PET-MAD-S 1.6 (machine-learned potential) predicts that V6C3N (R3, No. 146) (remark: without LO-TO splitting) has a highest zone-center phonon of 698 cm⁻¹.
LDA+U predicts that RbFeO6I (P312, No. 149) (at 5 GPa) (remark: doubtful: it relaxed to a cell whose proportions differ from the given one's by over 8%) has a largest spin moment on one atom of 3.567 μB.
r2SCAN+rVV10 gives ScHSSe (Cmc21, No. 36) (+3% biaxial strain in the (010) plane) an electron effective mass of 1.07 electron masses.
HISS gives PtPdNiSi3 (Pm, No. 6) a density of states within about 0.4 eV of the Fermi level of 0.205 states/eV per atom.
r2SCAN predicts that D019 Fe3Ga (+3% biaxial strain in the (0001) plane, other dimensions held) has a density of states within about 0.2 eV of the Fermi level of 0.589 states/eV per atom, a spin polarisation near the Fermi level of -25.74 % and a largest spin moment on one atom of 2.611 μB. When unstrained Fe3Ga (Fm-3m) is measured, the ordered moment is 2.18 μB (for Fe, 298 K, site D).
SevenNet-0 (machine-learned potential) gives Cr2Co8In5Ga (I4/mmm, No. 139) (remark: doubtful: it relaxed to a cell whose proportions differ from the given one's by over 8%) a formation energy of 0.1 eV per atom.
r2SCAN gives Co2Nb3Ge4 (C2/m, No. 12) (on the lattice of Co2Hf3Ge4) a density of states within about 0.2 eV of the Fermi level of 0.518 states/eV per atom, a spin polarisation near the Fermi level of 0.58 % and a largest spin moment on one atom of 0.870 μB.
MACE-MPA-0 (machine-learned potential) predicts that La3Sn4Ge2 (C2/m, No. 12) has a lowest optical phonon at the zone centre (negative if imaginary) of 45.67 cm⁻¹.
PBEsol predicts that Ba2BiI (R-3m, No. 166) has an electron effective mass of 0.35 electron masses.
PBEsol+DMFT predicts that Co7Pt (Fm-3m, No. 225) (+3% biaxial strain in the (001) plane) has a largest lasting moment of a d shell in the paramagnet of 1.120 μB, a largest instantaneous moment of a d shell of 1.734 μB and a mass enhancement of the quasiparticles of 2.681.
HSE06 gives Nb2MoO8 (Cmm2) (-1.2% uniaxial strain along [010]) a volume of 14 Å³ per atom.
PBEsol+D3 predicts that MgHg2Zn3Te6 (Pmm2) (at 2 GPa) has a volume of 30 Å³ per atom.
r2SCAN gives CaBiSbB2O7 (R3, No. 146) a hole mass (harmonic mean over directions) of 2.489 m_e.
optPBE-vdW predicts that pyrochlore Y2Ru2O7 (-1% biaxial strain in the (001) plane) has a magnetic moment of 0.1 μB per atom.
AM05 predicts that Ba3Sr3Zn2CdGa3 (Imm2) (on the lattice of Ba3Sr3Zn2CdSn3) has a density of states within about 0.4 eV of the Fermi level of 0.747 states/eV per atom.
PET-OMat-S (machine-learned potential) gives Sc2IrCo (I41/amd, No. 141) a transverse speed of sound in a polycrystal of 2.720 km/s and an elastic Debye temperature of 357.8 K.